First-principles data

Formula, Symmetry, System, Functional, Result
beta-krypton difluoride, -, -, r2SCAN+rVV10, lowest Γ-point phonon frequency excluding acoustic modes (imaginary reported as negative) 32.27 cm^-1
TaNi, P4/mmm, -, optB88-vdW, ρλ figure of merit for basal-plane transport 5.779 10⁻¹⁶ Ω m²; ρλ along the c-axis 6.426 10⁻¹⁶ Ω m²
Ba₂MgAu, P4/mmm, -, BEEF-vdW, cell volume per atom 37.1 Å³ per atom
Rb₄H₂O₂BrCl, Pm, -, DFT (r2SCAN), static dielectric constant κ 6.0
Hf₃Al₂B₄, R32, -1.6% uniaxial strain along [1-100], PET-OMAD-S (machine-learned potential), lowest Γ-point phonon frequency excluding acoustic modes (imaginary reported as negative) 107.6 cm^-1
Pt5Ga, P-1, -, r2SCAN+SOC, electronic DOS in a window of about ±0.4 eV centered on the Fermi energy 0.814 states/eV per atom
CsKCd₂SPo₂, Cm, "+3.6% biaxial strain in the (001) plane, other dimensions held", DFT (r2SCAN), E_strain 11.83 meV/atom; average in-plane stress (σxx + σyy)/2 (tensile > 0) 1.274 GPa
ordered Cd₀.₆Hg₀.₄Se, I-4m2, "+2% uniaxial strain along [100], other dimensions held", DFT (PBEsol), E_strain 2.667 meV/atom; axial stress under uniaxial loading (tensile positive) 1.496 GPa